{"formula": "Ir(C₂H₄)₂(acac)/O₂/H₂ ABC-type thermal ALD process for Ir on Ir(100)", "case": "doses: 10 Pa for 2 s then 100 Pa for 10 s then 100 Pa for 10 s, with 5 s purges, acac: acetylacetonate", "xc": "a mean-field microkinetic model on optB88-vdW//rev-vdW-DF2 (worse than guessing on published processes)", "remark": "this model missed its lab check; the precursor already loosens a ligand as it lands; the model has no sink for the precursor's carbon, so any that stays limits growth; etching; that may be false, as this functional puts deposition too far uphill; the outcome rests on a by-product's vapour pressure, which is very unsure; etching may be this functional's error", "net Ir gain per ALD cycle at a substrate temperature of 400 °C [atoms/nm²]": -0.52}